Compound & Theory & Remark & Result \\
\hline
Ge25Sb15Se60 glass & r2SCAN with HSE06's shift & a learned potential made the glass; this method failed a lab check: Tauc gap, between like materials & computed Tauc bandgap Eg 1.42 eV \\
Hf0.71Lu0.29O1.515N0.226 glass & r2SCAN with HSE06's shift & a learned potential made the glass & computed Tauc bandgap Eg 4.23 eV; optical constant n at 633 nm 2.147 \\
Ge29As22Te49 glass & r2SCAN with HSE06's shift & a learned potential made the glass; this method failed a lab check: Tauc gap, between like materials & computed Tauc bandgap Eg 0.540 eV \\
53SiO2·47GeO2 glass & r2SCAN with HSE06's shift & a learned potential made the glass & computed Tauc bandgap Eg 5.74 eV; optical constant n at 633 nm 1.522 \\
Si13Sb56Te31 glass & r2SCAN with HSE06's shift & a learned potential made the glass; this method failed a lab check: Tauc gap, between like materials & computed Tauc bandgap Eg 0.440 eV \\
59.7ZrO2·35.6TiO2·4.7La2O3 glass & r2SCAN with HSE06's shift & a learned potential made the glass & computed Tauc bandgap Eg 4.40 eV; optical constant n at 633 nm 2.233 \\
22Ga2O3·34.1SiO2·24.4WO3·19.5ZnO glass & r2SCAN with HSE06's shift & a learned potential made the glass & computed Tauc bandgap Eg 4.64 eV; optical constant n at 633 nm 1.732 \\
amorphous Al50Si50 oxynitride with 35% N & r2SCAN with HSE06's shift & a learned potential made the glass & computed Tauc bandgap Eg 5.23 eV; optical constant n at 633 nm 1.762 \\
57.4B2O3·27.8Al2O3·14.8ZnO glass & r2SCAN with HSE06's shift & a learned potential made the glass & computed Tauc bandgap Eg 6.25 eV; optical constant n at 633 nm 1.548 \\
43.5Ta2O5·30.4Bi2O3·26.1TiO2 glass & r2SCAN with HSE06's shift & a learned potential made the glass & computed Tauc bandgap Eg 4.04 eV; optical constant n at 633 nm 2.301 \\
Si0.64Al0.36O1.324N0.331 glass & r2SCAN with HSE06's shift & a learned potential made the glass & computed Tauc bandgap Eg 5.75 eV; optical constant n at 633 nm 1.653 \\
43.5Nb2O5·30.4La2O3·26.1HfO2 glass & r2SCAN with HSE06's shift & a learned potential made the glass & computed Tauc bandgap Eg 4.40 eV; optical constant n at 633 nm 2.135 \\
Ga8Ge20Te56Se16 glass & r2SCAN with HSE06's shift & a learned potential made the glass; this method failed a lab check: Tauc gap, between like materials & computed Tauc bandgap Eg 0.668 eV \\
Si30Te50S20 glass & r2SCAN with HSE06's shift & a learned potential made the glass; this method failed a lab check: Tauc gap, between like materials & computed Tauc bandgap Eg 1.22 eV \\
33.3La2O3·53.3HfO2·13.3PbO glass & r2SCAN with HSE06's shift & a learned potential made the glass & computed Tauc bandgap Eg 4.09 eV; optical constant n at 633 nm 2.108 \\
amorphous Ge40Se60 & r2SCAN with HSE06's shift & a learned potential made the glass; this method failed a lab check: Tauc gap, between like materials & computed Tauc bandgap Eg 1.29 eV \\
Si0.57Al0.27Y0.16O0.63N0.77 glass & r2SCAN with HSE06's shift & a learned potential made the glass & computed Tauc bandgap Eg 4.65 eV; optical constant n at 633 nm 1.918 \\
67.1SiO2·22B2O3·11ZrO2 glass & r2SCAN with HSE06's shift & a learned potential made the glass & computed Tauc bandgap Eg 6.01 eV; optical constant n at 633 nm 1.509 \\
Sn15Ge20As30Te35 glass & r2SCAN with HSE06's shift & a learned potential made the glass; this method failed a lab check: Tauc gap, between like materials & computed Tauc bandgap Eg 0.435 eV \\
Ge16As5Sb20Se59 glass & r2SCAN with HSE06's shift & a learned potential made the glass; this method failed a lab check: Tauc gap, between like materials & computed Tauc bandgap Eg 1.44 eV \\
63ZnO·20WO3·17SiO2 glass & r2SCAN with HSE06's shift & a learned potential made the glass & computed Tauc bandgap Eg 4.12 eV; optical constant n at 633 nm 1.871 \\
amorphous Zr50Ti29Pb21 oxide & r2SCAN with HSE06's shift & a learned potential made the glass & computed Tauc bandgap Eg 3.84 eV; optical constant n at 633 nm 2.283 \\
amorphous Ti85Pb15 oxide & r2SCAN with HSE06's shift & a learned potential made the glass & computed Tauc bandgap Eg 3.72 eV; optical constant n at 633 nm 2.425 \\
Si0.8Al0.2O0.853N0.698 glass & r2SCAN with HSE06's shift & a learned potential made the glass & computed Tauc bandgap Eg 5.32 eV; optical constant n at 633 nm 1.762 \\